| Formula | Symmetry | System | Functional | Remark | Result | measured |
|---|---|---|---|---|---|---|
| Rb3K3BaHfNb6O21 | R3, rhombohedral | - | r²SCAN | - | energy of formation -2.87 eV/atom | - |
| Cs2MgTe2 | Cmc21, orthorhombic | - | r2SCAN+rVV10 | - | net moment 0.00 μB/atom | - |
| FeAl3O6 | R3, rhombohedral | temperature: 300 | Boltzmann equation in r2SCAN+U | without scattering by spins | mean lattice thermal conductivity in r2SCAN+U at 300 K 18.5 W/(m K); lattice thermal conductivity in its worst direction at 300 K by the Boltzmann equation in r2SCAN+U 18.26 W/(m K); ratio of the best direction's lattice thermal conductivity to the worst's at 300 K by the Boltzmann equation in r2SCAN+U 1.04 | - |
| NaPb2 | P-3m1, trigonal | - | PBEsol | - | volume 28.8 Å³/atom | - |
| body-centered cubic Zn | - | - | r²SCAN | - | net moment 0.00 μB/atom | - |
| AlB2-type CaSi2 | - | - | r²SCAN | - | energy of formation -0.34 eV/atom | CaSi2 (R-3m): formation enthalpy -151.04 kJ/mol |
| Cu3ZnRe6AsTe3S7 | R3c | - | r²SCAN | - | net moment 0.00 μB/atom | - |
| Cs3In5F12 | Im-3m | - | r2SCAN+rVV10 | - | net moment 0.00 μB/atom | - |
| Hf2TiO6 | Pca21 | - | r2SCANh | without LO-TO splitting | top optical phonon 857 cm-1 | - |
| Sr2Bi2ZnTi3O12 | C2, monoclinic | (110)-oriented surface | r²SCAN | - | surface energy 0.97 J/m2 | - |
| Gd3Y13O24 | P1, triclinic | - | HSE06 | - | calculated least direct gap 5.54 eV | - |
| BC2N | R3m, rhombohedral | (0001)-oriented surface | r²SCAN | may be polar | surface energy 3.80 J/m2 | - |